First-principles data

Crystal & Theory & Remark & Reaction barrier referenced to the separately adsorbed reactants [eV] \\
\hline
reaction AlF* + H* → Al* + HF* on Al-terminated D023-ZrAl3(110) & optB88-vdW//rev-vdW-DF2 & the same calculation in rev-vdW-DF2 missed its lab check; a lower path, on which other bonds change too, may exist & 2.16 \\
reaction AlI₃* + NiCl₂* → AlClI₃* + NiCl* on the Al-terminated Ni₂Al₃(10-11) surface & optB88-vdW//rev-vdW-DF2 & the same calculation in rev-vdW-DF2 missed its lab check; further bonds break past the saddle & 1.08 \\